Within HSE, neutral P on the Sb site (P_Sb) (site 1 of 3) in Ga6PAs2Sb3 in Cm, no. 8 (36-atom cell, from the pure elements) (remark: doubtful: it includes the strain energy of another functional's geometry) is found to have a defect formation energy of -0.43 eV.
The neutral Zn self-interstitial (Zn_i) in SrPd2Zn in C2/m, no. 12 (36-atom cell, from the pure elements) was studied in BEEF-vdW (remark: doubtful: it includes the strain energy of another functional's geometry), where its defect formation energy equals 2.62 eV.
Within MACE-MPA-0 (machine-learned potential), a neutral vacancy on the In sublattice (V_In) (site 3 of 3) in Sc5In3N8 in Pmmm, no. 47 (32-atom cell, from the pure elements) is found to have a defect formation energy of 2.21 eV.
Within PET-MAD-S 1.6 (machine-learned potential), neutral Hg on the As site (Hg_As) in HgSnAs2 in I-42d, no. 122 (32-atom cell, from the pure elements) is found to have a defect formation energy of 1.21 eV.
Within GGA-PBEsol, a neutral N interstitial defect (N_i) in ZrIrPt2 in P4/mmm, no. 123 (32-atom cell, from the pure elements) is found to have a defect formation energy of 1.88 eV.
Within SevenNet-0 (machine-learned potential), a neutral vacancy on the C sublattice (V_C) in Zr3C2Si in P6_3/mmc, no. 194 (36-atom cell, from the pure elements) is found to have a defect formation energy of 1.58 eV.
Within DFT-LDA, a neutral vacancy on the Zn sublattice (V_Zn) (5-fold site) in Ca3Cu3Zn8 in C2/m, no. 12 (28-atom cell, from the pure elements) (remark: doubtful: it includes the strain energy of another functional's geometry) is found to have a defect formation energy of 1.15 eV.
A neutral Ga-on-S antisite in In3GaTe3S in Cm (32-atom cell, from the pure elements) was studied in HSE (remark: doubtful: it includes the strain energy of another functional's geometry), where its defect formation energy equals 1.78 eV.
Neutral Al on the Ca site (Al_Ca) (12-fold site) in Ca3Ga4Al2 in C2/m, no. 12 (27-atom cell, from the pure elements) was studied in DFT-LDA (remark: doubtful: it includes the strain energy of another functional's geometry), where its defect formation energy equals 2.57 eV.
A neutral Ar interstitial defect (Ar_i) in Nb4AlGeC2 in P-6m2, no. 187 (32-atom cell, from the pure elements) was studied in TPSS (remark: doubtful: it includes the strain energy of another functional's geometry), where its defect formation energy equals 7.67 eV.
Within r²SCAN, a neutral vacancy on the Cu sublattice (V_Cu) in LaNi3Cu2 in P6/mmm, no. 191 (36-atom cell, from the pure elements) is found to have a defect formation energy of 0.81 eV.
Within MS0, a neutral As vacancy (site 3 of 3) in Ga3Al4As7 in R3 (28-atom cell, from the pure elements) (remark: doubtful: it includes the strain energy of another functional's geometry) is found to have a defect formation energy of 4.74 eV.
Within HSE, a neutral vacancy on the Pd sublattice (V_Pd) (site 1 of 5) in ScPd14Ag in P4/mmm, no. 123 (32-atom cell, from the pure elements) (remark: doubtful: it includes the strain energy of another functional's geometry) is found to have a defect formation energy of 1.59 eV.
Within r²SCAN+SOC, a neutral vacancy on the Y sublattice (V_Y) (site 1 of 2) in Y3AgGa12 in P4/mmm, no. 123 (32-atom cell, from the pure elements) (remark: doubtful: it includes the strain energy of another functional's geometry) is found to have a defect formation energy of 3.21 eV.
Neutral Pt on the Hf site (Pt_Hf) (4-fold site) in Hf5Pt3 in I4/mcm, no. 140 (32-atom cell, Hf-rich) was studied in mBEEF (remark: doubtful: it includes the strain energy of another functional's geometry), where its defect formation energy equals 2.16 eV.
Within GGA-PBEsol, a neutral O vacancy (next to 2 Nb) in Ca2Nb3O8 in C2/m (26-atom cell, from the pure elements) (remark: doubtful: a missing or small moment may come from starting with too little spin, or none) is found to have a defect formation energy of 5.87 eV.
A neutral vacancy on the C sublattice (V_C) in Nb2MoCN2 in P3m1, no. 156 (24-atom cell, from the pure elements) was studied in r²SCAN+rVV10, where its defect formation energy equals 3.05 eV.
Within r²SCAN, a neutral vacancy on the Cl sublattice (V_Cl) (site 3 of 4) in Li3CuCl4 in R3m, no. 160 (32-atom cell, from the pure elements) is found to have a defect formation energy of 5.04 eV.
Within r²SCAN, the neutral O self-interstitial (O_i) in K4ThO4 in C2/m, no. 12 (27-atom cell, from the pure elements) is found to have a defect formation energy of -0.22 eV.
Within HSE, a neutral Pt vacancy in PtCu6 in R-3m (28-atom cell, Cu-rich) (remark: doubtful: it includes the strain energy of another functional's geometry) is found to have a defect formation energy of 0.72 eV.
Within GGA-PBEsol, a neutral vacancy on the Ti sublattice (V_Ti) (next to 6 Si, 2 Ti and 4 W) in W2TiMoSi4 in Pmm2, no. 25 (32-atom cell, from the pure elements) is found to have a defect formation energy of 2.28 eV.
A neutral Ir vacancy (next to 10 Ir and 2 Pt) in Ir7Pt in Fm-3m (32-atom cell, Ir-rich) was studied in PET-OMAD-S (machine-learned potential), where its defect formation energy equals 1.45 eV.
Within r²SCAN, a neutral Zn-on-Cd antisite (site 2 of 3) in MgCd3Zn2O6 in Pm (24-atom cell, from the pure elements) is found to have a defect formation energy of -0.95 eV.
A neutral vacancy on the N sublattice (V_N) in K2CuPbN6O12 in Fmmm, no. 69 (44-atom cell, from the pure elements) was studied in r²SCAN (remark: doubtful: this method may have relaxed the cell to another structure than the given one), where its defect formation energy equals 1.16 eV.